We ran PW91 on Pt3Cu2Hg3 in P4mm (+1% biaxial strain in the (001) plane) and found that its DOS within ~0.2 eV of EF is 0.336 states/eV per atom. We ran DFT (PBE) on a sheet of FeCrO4 (-3% uniaxial strain in its plane, at right angles to a shortest lattice vector) and found that its E_vac − EF is 7.04 eV. When Si6Ge5Sn in P3m1 (ε_[0001] = +1%, uniaxial) is calculated with PET-OMat-S (machine-learned potential), the strain-induced change in total energy is 0.936 meV/atom and the longitudinal stress in uniaxial tension (+) or compression (−) is 1.316 GPa. We ran PET-OMat-S (machine-learned potential) on face-centered cubic nickel ([110] axis strained by -2.25%, remaining dimensions unchanged) and found that its strain-induced change in total energy is 6.591 meV/atom and its longitudinal stress in uniaxial tension (+) or compression (−) is -9.055 GPa. When Zr3Hf2O10 in R-3m (ε_[0001] = -1%, uniaxial) is calculated with DFT (PBE), the lattice parameter a is 3.620 Å, the unit-cell parameter c is 43.73 Å, the D_calc is 7.938 g cm⁻³, the average nearest-neighbor distance is 2.191 Å, the shortest Hf nearest-neighbour distance is 2.172 Å and the longest Hf–neighbour distance in the first coordination sphere is 2.206 Å. We ran DFT (PBEsol) on BiNi2Y2Sb in R3m (ε_biax = +3% in the (0001) plane) and found that its mean atomic volume is 21.9 Å³ per atom. We ran r2SCAN meta-GGA on TiGeO4 in F-43m (3 GPa) (remark: doubtful: two programs disagree under PBEsol) and found that its average nearest-neighbor distance is 1.730 Å. When CdTi2P2 in P4mm (10 GPa) is calculated with r2SCAN meta-GGA, the DOS within ~0.2 eV of EF is 0.794 states/eV per atom. When Ti2BiKO6 in Amm2 is calculated with MACE-MPA-0 (machine-learned potential), the formation energy from the elements is -2.59 eV/atom. We ran DFT (PBEsol) on KCsI2 in P-3m1 and found that its calculated Eg^dir is 3.523 eV. When MnCuCd2 in P4/mmm (-1.2% biaxial strain in the (001) plane) is calculated with DFT (PBE) (remark: doubtful), the strain-induced change in total energy is 0.567 meV/atom. When GaP in R-3m (-0.8% biaxial strain in the (10-10) plane) is calculated with DFT (PBE), the calculated band-gap energy is 0.81 eV. As measured, unstrained GaP (phase not stated) has a band gap of 2.26 eV (indirect, approximate).